Calculated properties

| Compound | System | Functional | Remark | Formation energy of the most stable site plus percolation barrier for migration, charge +1 [eV] |
|---|---|---|---|---|
| interstitial H in a non-crystalline In-Hf-Zn mixed oxide (In:Hf:Zn = 3:1:2 by moles of metal) | number of atoms: 145, sample index: 6, Fermi level: CBM, reference: ½H2 | HISS | a learned potential made the glass; the activation energy is too high, to judge by measurements on In-Ga-Zn oxides; corrected for the glass's own relaxation | 0.79 |
| interstitial H in a non-crystalline In-Ga-Zn mixed oxide (In:Ga:Zn = 5:1:6 by moles of metal) | number of atoms: 162, sample index: 6, Fermi level: CBM, reference: ½H2 | HSE06 (relaxed in HSE06) | a learned potential made the glass; the activation energy is too high, to judge by measurements | 0.00 |